Task: estimate the r2SCAN with half a core hole result for an O atom (of a hydroxyl; neighbours In at 2.26 Å (which has 6 O), In at 2.32 Å (6 O); H at 0.973 Å; 0.97 Å from the defect) at interstitial H (charge +1; as a hydroxyl; nearest metals In at 2.5 Å, Ga at 2.6 Å, In at 2.6 Å, Ga at 2.8 Å and In at 2.8 Å) in amorphous oxide of In and Ga in the atomic ratio 2:1 (remark: such values missed their lab check; a learned potential made the glass).
Answer: chemical shift of the O K absorption edge onset vs. the same atom with the defect absent 1.65 eV and O K-edge XAS centroid shift vs. the same atom in the defect-free structure 1.26 eV

Q: What does HISS give for a complex of the As vacancy and Ga-site Sn in GaAs (net spin 1 μB at charge +1 and 0 μB at charge 0, in a metastable form at charge +1) (remark: one charge is never the lowest (negative U))?
A: The offset ΔQ of the potential energy curve minima for charge states +1 and 0 is 10.75 amu^½ Å and the largest atomic displacement between the +1 and 0 charge states is 0.92 Å.

Task: estimate the rev-vdW-DF2 result for Rh 5-mer on Si(111) with a complete CH3 termination of one CH3 on every top Si atom (lowest form found, unreacted with the surface) (remark: the same calculation in r2SCAN+rVV10 missed its lab check; an atom lies within the surface; may include a change of the surface itself; the lowest form lies wholly beneath the top layer; a much lower form may have been missed; the flat form isn't level).
Answer: E_form per atom (vs. bulk metal) 0.28 eV, mean adsorption energy per atom relative to free atoms (positive = exothermic) 5.83 eV and splitting energy into 3-atom + 2-atom adsorbed clusters 1.92 eV

Q: What does HISS give for an O-decorated As vacancy near the Al2O3 interface on the As-terminated In0.5Ga0.5As(001) surface (1.1 Å into the In0.5Ga0.5As from interface 1, the upper As-terminated (001) face of In0.5Ga0.5As against Al2O3) (remark: one site in one model; not checked against measurements)?
A: The energy required to remove the O atom to a free neutral atom at fixed defect charge +1 is 6.23 eV, the energy required to remove the O atom to a free neutral atom at fixed defect charge 0 is 6.15 eV and the binding energy of O in the p-type limit (E_F at the In0.5Ga0.5As VBM, free-atom reference, positive if bound) is 5.45 eV.

Task: estimate the r2SCAN + T-matrix and Boltzmann transport result for Ga-site Mo in monoclinic Ga2O3 (tetrahedral Ga site, charge +1, 2 unpaired electrons, no free-carrier scattering, 1e20 defects/cm³, averaged over directions) (remark: this method missed its lab check on dopants that give free carriers; the defect's scattering is probably a little low; leaves out scattering by the defect's spin or reorientation; probably a little high, from the phonon mesh).
Answer: reduction in lattice thermal conductivity at 300 K 30 % and 1/κ_defective − 1/κ_pristine at 300 K 23 m K/kW

Q: What does HSE06 on r2SCAN geometries give for a Ga atom (bonded to 5 O; 3.96 Å from the defect) at an O vacancy (charge 0; the missing O was bonded to 1 In and 2 Ga; nearest metals Ga at 1.6 Å, Ga at 1.6 Å, In at 2.3 Å, Ga at 3.5 Å and Ga at 3.8 Å) in non-crystalline In–Ga–Zn oxide with [In]:[Ga]:[Zn] = 2:3:1 (remark: such values missed their lab check; a learned potential made the glass)?
A: The quadrupole interaction constant C_Q of the ⁷¹Ga nucleus is -37.0 MHz.

Task: estimate the rev-vdW-DF2 result for *Zr(CH3)Br3 + *H → *ZrBr3 + *CH4 on ZrAl3(110) (D0₂₃, Al-terminated) (remark: this method puts whole depositions too far uphill).
Answer: surface reaction energy ΔE, each adsorbate in its own cell 0.31 eV

Q: What does ωB97X-D3(BJ) give for F + Ga(C2H5)3 → HF + Ga(CH3CH)(C2H5)2 (abstraction, gas phase)?
A: The entropy of reaction at 298 K and 1 bar is 25.8 J/(mol K) and the change in zero-point energy on reaction is -9.1 kJ mol⁻¹.

Task: estimate the HISS + transition-state theory with a kT/h prefactor result for a regular Al-O bond near the interface of Al2O3 on In-terminated InAs(001) (2.4 Å into the amorphous Al2O3 from interface 1, the upper cation-terminated (001) face of InAs against Al2O3, total charge 0, reaction: among the atoms of Al-O + H2, a step that breaks O-Al, O-Al, Al-O, Al-O, Al-O, Al-O and H-H and forms In-H, Al-O, Al-O, O-Al and O-H) (remark: one path at one site in one model; a more direct path may be much lower; an end point may not be fully relaxed; HSE06 and r2SCAN have different tops; not checked against measurements).
Answer: log10(k_f/s⁻¹) with zero-point energy correction at 125 °C 5.2, log10(k_f/s⁻¹) with zero-point energy correction at 400 °C 8.6, log10 of the backward rate constant in s⁻¹, including ZPE correction, at 125 °C 8.1 and log10 of the backward rate constant in s⁻¹, including ZPE correction, at 400 °C 10.3

Q: What does RPBE//rev-vdW-DF2 give for the HfSi(210) surface reaction SiF3I* → SiF3* + I* (Si-terminated slab, cell edges b < c < a) (remark: not checked against measurements)?
A: The surface reaction energy ΔE, each adsorbate in its own cell is -1.12 eV.

Q: What does PBEsol ΔSCF on r2SCAN+rVV10 geometries give for a C atom (in C14H17Ru; bonded to H, 2 C and Ru; one of 4 alike) of reacted Ru(EtCp)2 (split into C14H17Ru (on Ta) and H (on Ta)) on pristine Ta(110) (coverage 0.81 per nm²) (remark: not checked against measurements; other products may be lower; a charge-transfer final state, so the main line may lie higher)?
A: The core-level C 1s binding-energy shift (relative to C bonded to H, 2 C and Ru in gaseous Ru(EtCp)2, a mean over 8 such atoms, after adding the adsorbate-free surface's work function) is -0.43 eV.

Q: What does r²SCAN give for a complex of one nitrogen vacancy and 2 fluorine atoms near the interface of Si2N2O on Si(001) (0.2 Å into the Si from interface 1) (remark: one site in one model; the same calculation in HSE06 missed its lab check)?
A: The +2/+1 trap level above the silicon valence band edge is 0.04 eV.